Computed values

Task: estimate the DFT-PBEsol result for Ni substituting for Rh in Zr2NbRh (P4/mmm) (1 in 8).
Answer: energy of substitution 0.89 eV

Q: What does HISS give for a (110)-oriented orthorhombic Ni₂Co₂GeSi₃ surface (Fmm2, no. 42) (4.4 Å film)?
A: The calculated band gap is 0.00 eV.

Q: What does PET-MAD-S 1.6+D3(BJ) (machine-learned potential) give for the neutral P_{Ga} defect in orthorhombic GaInB₂P₄ (Amm2, no. 38) (32-atom cell, from the pure elements)?
A: The ΔEf is 2.18 eV.

Task: estimate the DFT-PBEsol result for the (110) surface of pyrite-type MgTe2 (Pa-3) (9.9 Å film).
Answer: specific surface energy 0.50 J m⁻²

Q: What does HISS give for a (010)-oriented orthorhombic LaO₂ surface (Amm2, no. 38) (5.6 Å film)?
A: The EA is 1.69 eV.

Task: estimate the DFT (r2SCAN) result for the neutral V_{Si} defect (site 2 of 3) in tetragonal Al₆Au₂Ba₂Si₃ (I4mm, no. 107) (26-atom cell, from the pure elements).
Answer: ΔEf 0.82 eV

Task: estimate the hybrid DFT (HSE06) result for a (100)-oriented tetragonal YBa₂O₃F surface (P4/nmm, no. 129) (4.3 Å film).
Answer: average nearest-neighbor distance ⟨dNN⟩ 2.304 Å, height difference between the highest and lowest nuclei in the film 2.558 Å and min. internuclear distance 2.115 Å

Task: estimate the hybrid DFT (HSE06) result for a (100)-oriented tetragonal AlIr₂ZrCa surface (I-4m2, no. 119) (4.2 Å film).
Answer: workfunction 3.34 eV

Q: What does HISS give for tetragonal ScGeSe (P4/nmm, no. 129)?
A: The density of states within about 0.4 eV of the Fermi energy is 0.235 states/eV per atom.

Q: What does PBEsol+D3(BJ) give for the neutral V_{In} defect (site 4 of 8) in trigonal In₈N₅As₃ (P3m1, no. 156) (48-atom cell)?
A: The density of states within about 0.4 eV of the Fermi energy is 0.138 states/eV per atom.

Q: What does DFT (r2SCAN) give for a (100)-oriented monoclinic VMoTa₄C₆ surface (C2/m, no. 12) (9.3 Å film)?
A: The average nearest-neighbor distance ⟨dNN⟩ is 2.105 Å, the height difference between the highest and lowest nuclei in the film is 8.096 Å and the min. internuclear distance is 1.971 Å.

Task: estimate the hybrid DFT (HSE06) result for the neutral V_{Cu} defect (11-fold site) in tetragonal Cu₈CaAs₄ (I4/m, no. 87) (26-atom cell, from the pure elements) (remark: doubtful: it includes the strain energy of another functional's geometry).
Answer: ΔEf 0.66 eV

Q: What does SevenNet-0 (machine-learned potential) give for rhombohedral WLuN₃ (R3c, no. 161)?
A: The average volume per atom is 12.4 Å3/atom.

Q: What does r2SCAN+D3(BJ) give for the Ti_{In} defect in ZB InAs (1 in 16) (remark: doubtful: the run may have ended in a false, metastable or unconverged electronic or spin state)?
A: The total spin magnetic moment of the cell is 0.926 Bohr magnetons and the maximum spin magnetic moment on a single atom is 0.792 Bohr magnetons.

Task: estimate the DFT (r2SCAN) result for the (11-20) surface of K2CuIrH6 (P-3m1) (8.4 Å film).
Answer: valence band maximum below the vacuum level 3.40 eV

Q: What does rVV10 give for the neutral Nb_{Te} defect (site 4 of 8) in trigonal MoW₂NbTe₈ (P3m1, no. 156) (36-atom cell)?
A: The density of states within about 0.4 eV of the Fermi energy is 0.363 states/eV per atom.

Task: estimate the DFT (r2SCAN) result for orthorhombic InZn₃Au₄ (Pmma, no. 51) (remark: doubtful).
Answer: density of states within about 0.4 eV of the Fermi energy 0.226 states/eV per atom

Task: estimate the DFT-PBEsol result for trigonal NiMnS₂O₈ (P-3m1, no. 164).
Answer: magnetic moment 0.58 μB/atom

Q: What does TM give for the neutral Ga_{P} defect (next to 4 Al) in orthorhombic Al₄GaIn₂P₇ (Imm2, no. 44) (28-atom cell) (remark: doubtful: the moment doesn't fit the electron count, so bands are partly filled on this k-mesh)?
A: The total spin magnetic moment of the cell is 1.63 Bohr magnetons and the maximum spin magnetic moment on a single atom is 0.299 Bohr magnetons.

Task: estimate the HSE03 result for the neutral Sb_{S} defect (2-fold site) in a sheet of Sb₂S₃ (30-atom cell) (remark: doubtful).
Answer: valence band maximum below the vacuum level 5.45 eV

Q: What does r2SCAN+D3(BJ) give for the neutral V_{H} defect in triclinic InHS (P-1, no. 2) (24-atom cell, from the pure elements) (remark: doubtful: it includes the strain energy of another functional's geometry)?
A: The ΔEf is 2.23 eV.

Q: What does hybrid DFT (HSE06) give for tetragonal Bi₄Ag₁₁MgSe₁₆ (I-4m2, no. 119)?
A: The density of states within about 0.4 eV of the Fermi energy is 0.315 states/eV per atom.

Q: What does DFT (r2SCAN) give for the Bi_{Si} defect (site 5 of 7) in orthorhombic Si₁₁C (Pmm2, no. 25) (1 in 44)?
A: The energy of substitution is 1.67 eV.

Q: What does EAM (force field) give for monoclinic Ni₂Al₂Co₂TaTi (Cm, no. 8) (remark: doubtful: it relaxed to a cell whose proportions differ from the given one's by over 8%)?
A: The average volume per atom is 13.9 Å3/atom.